Li2Pb2Se3 (lithium lead selenide) (C2/m), using the Li2Sn2Se3 cell parameters by GGA-PBEsol (remark: doubtful: the gap is so narrow that the bands may be crossed or inverted) -> calculated Eg^dir 0.660 eV
Sn3S4Se2, sheet, +3% biaxial strain in its plane by PBEsol+D3 -> directional harmonic mean hole mass ⟨1/mh*⟩⁻¹ 0.441 m₀
K5AgO2Se (P4/mmm), +2% uniaxial strain along [001], other dimensions held by r²SCAN -> CBM effective mass 0.63 m₀
Ga2Al4P3Sb3 (Pmm2) by r²SCAN -> calculated energy band gap 0.8 eV
VSn2PtSe8 (vanadium tin platinum selenide) (P3m1) by rVV10 -> V/N 24 Å³ per atom
KU2Te6 (potassium uranium telluride) (Immm) by GGA-PBEsol -> ρ 7.307 g cm⁻³, average distance from each atom to its closest neighbor 3.094 angstrom, lattice parameter along the a axis 4.156 angstrom, lattice constant b 6.047 angstrom, cell parameter along the c axis 23.16 angstrom, mean Te-site bond distance (CN = 4) 3.075 angstrom
Pd2Te (palladium telluride) (P63/mmc) by LDA -> D(E) averaged from about 0.2 eV below to about 0.2 eV above EF 0.595 states/eV per atom
SiC (P-4m2), -1% biaxial strain parallel to (001) by r²SCAN -> strain perpendicular to the (001) plane 0.553 %
NbMo intermetallic (Pm-3m) by HSE -> calculated energy band gap 0.0 eV
HfCr2N (hafnium chromium nitride) (Immm) by r²SCAN -> ΔHf -0.4 eV per atom
GeSbS (C2/m) by rev-vdW-DF2 -> ΔHf -0.2 eV per atom
LaCr2Si2 (lanthanum chromium silicide) (I4/mmm), uniaxial strain ∥ [110]: -1.6% by BEEF-vdW -> magnetic moment per atom 0.0 μ_B/atom
Ba2UMnS6 (barium uranium manganese sulfide) (Fm-3m), under uniaxial strain of +1.5% in the [110] direction, other dimensions fixed by HSE -> magnetic moment per atom 0.5 μ_B/atom
CaSc2O4 (calcium scandium oxide) (Fd-3m) by HSE -> calculated Eg^dir 5.810 eV, Hill shear modulus 55.58 GPa, Hill-averaged Young's modulus 147.9 GPa, second-order elastic constant C11 188.1 GPa, second-order elastic constant C12 124.3 GPa, second-order elastic constant C44 80.62 GPa
Mn6Fe3Co2Ni intermetallic (Cm), +1.5% biaxial strain parallel to (001) by MEAM (force field) -> E_strained − E_unstrained 3.104 meV atom⁻¹, average in-plane normal stress (+ tensile, − compressive) 2.697 GPa
ordered Sr0.5Ca0.5O (R-3m), +2% equibiaxial strain in (0001), other strain components zero by rigid-ion Morse (force field) -> E_strained − E_unstrained 7.686 meV atom⁻¹, average in-plane normal stress (+ tensile, − compressive) 3.854 GPa
ordered Ta0.4Nb0.6 (I4/mmm) by HSE -> D(E) averaged from about 0.2 eV below to about 0.2 eV above EF 1.158 states/eV per atom, Hill shear modulus 45.71 GPa, Hill-averaged Young's modulus 126.9 GPa, second-order elastic constant C11 271.3 GPa, second-order elastic constant C12 152.4 GPa, second-order elastic constant C13 146.7 GPa
Li4AlGa3O8 (lithium aluminum gallium oxide) (P1) by G0W0+BSE -> refractive index at λ = 589 nm from the Bethe–Salpeter equation 1.744
AgAu2Sn intermetallic (Cmc21) by WC -> ΔHf 0.0 eV per atom
Sc4RuCu2Zn intermetallic (R-3m), using the Sc4RuPd2Zn cell parameters by HSEsol -> calculated energy band gap 0.0 eV
CsAgS3 (cesium silver sulfide) (C2/c), +2% biaxial strain parallel to (001) by evGW0@r²SCAN -> calculated Eg^dir 3.547 eV
stannite Cu2ZnSiTe4 (I-42m), +1.5% biaxial strain parallel to (110) by evGW0@r²SCAN -> calculated energy band gap 0.7 eV; vs measured: unstrained Cu2ZnSiTe4 (tetragonal, I-42m): band gap = 1.47 eV
Y3PdNiCuAl3 (P-6) by GGA-PBEsol -> V/N 19 Å³ per atom
Y4Ni2ZnGa (R-3m) by GGA-PBEsol -> V/N 20 Å³ per atom